Calculated properties

Formula  Space group  Theory  Remark  Magnetic moment [μB/atom]
Ti24N31  Cmmm, No. 65  r²SCAN  -  0.0
Os3IrAl5Si  P4mm, No. 99  GGA-PBEsol  -  0.0
Mn4Al4Ge  P4/nmm, No. 129  r²SCAN  the magnetic order is undecided  0.0
Y12ScMg45  R-3m, No. 166  r²SCAN  -  0.0
GaAl5P6  P31m, No. 157  r2SCAN+rVV10  -  0.0
CeCoSi2  Cmcm, No. 63  r²SCAN  the magnetic order is undecided  0.0
BaRuSn  P4/nmm, No. 129  r2SCAN+rVV10  -  0.0
TaMo2B2  P4/mbm, No. 127  r2SCAN+rVV10  -  0.0
Ca6Mg23  Fm-3m, No. 225  r²SCAN  -  0.0
Ca2IrGe3  P6/mmm  GGA-PBEsol  -  0.0
Sn3GeS8  P-3m1, No. 164  r2SCAN+rVV10  -  0.0
LiFe2Pd2  I4/mmm  r²SCAN  -  1.3
La-123 (La-123)  -  r²SCAN  -  0.0
SrCaBe2O4  Pc  r2SCAN+rVV10  -  0.0
Ti13Ni6Pt12N6  Pm-3m, No. 221  r²SCAN  -  0.0
AuHf3N2  Cmcm  r²SCAN  -  0.0
BaPbAl4B4O14  Amm2, No. 38  r²SCAN  -  0.0
W4ReSi10  I4/m  r²SCAN  -  0.0
Li31MnO8SeCl15  P4mm, No. 99  PBE0  the magnetic order is undecided  0.1
LiCaYMg3N4  P3m1, No. 156  r2SCAN+rVV10  -  0.0
TaZnGa2  P4/mmm  GGA-PBEsol  -  0.0
Zn3Al2As4  P-42m  r2SCAN+rVV10  -  0.0
PbBiSc5Ti11O32  Cm, No. 8  r²SCAN  -  0.0
Lu6CoV5O24  I-4, No. 82  r2SCAN+U  -  0.0